We ran PBEsol on intermetallic SrAu2In5 [No. 12] and found that its average Au-site bond length (7 nearest neighbors) is 2.875 Å.